Computed values

Compound & Space group & Theory & Energy of mixing from HfWO4 and HfNbO4 in the Pc structure [meV/atom] \\
\hline
Hf2NbWO8 & P1 & PBE & 1.187 \\